DFT results

CuGaTe2(11-20) slab (R-3m), 8.1 Å film
functional: PBEsol
E_surf: 0.5 J/m^2

Si8C5Ge3 (P-4), Sb atom occupying a Ge lattice site (Sb(Ge)) (site 1 of 2), 1 in 6
functional: LDA
remark: doubtful: it includes the strain energy of another functional's geometry
energy of substitution: 1.5 eV